First-principles data

* substitutional hydrogen at the oxygen site in a monoclinic HfO2(010) capacitor with two Mo(110) electrodes and 5.6 extra oxygen atoms per nm², 9.8 Å from the electrode's outer plane at interface 1, in the monoclinic HfO2, at a site bonded to 3 Hf, 9.4×10¹³ per cm²: DFT-HSE06 (remark: one site in one model) defect charge state with E_F aligned to the electrode Fermi level 1 e, number of electrons the electrode gains from the defect, from Bader analysis 0.38, d(H–Hf), shortest bond of the H atom 2.11 Å, Q_Bader(H) -0.64 e
* oxygen vacancy in TiN(111)/a-HfO2/TiN(111) stack with 5.2 extra O atoms per nm², 7.3 Å from the electrode's outer plane at interface 1, in the amorphous HfO2, at a site bonded to 3 Hf, 8.6×10¹³ per cm²: DFT-HSE06 (remark: one site in one model; another charge is nearly as low; includes a false magnetism of the electrode) defect charge state with E_F aligned to the electrode Fermi level -1 e, number of electrons the electrode gains from the defect, from Bader analysis -0.47, shortest distance between Hf atoms across the vacancy 3.13 Å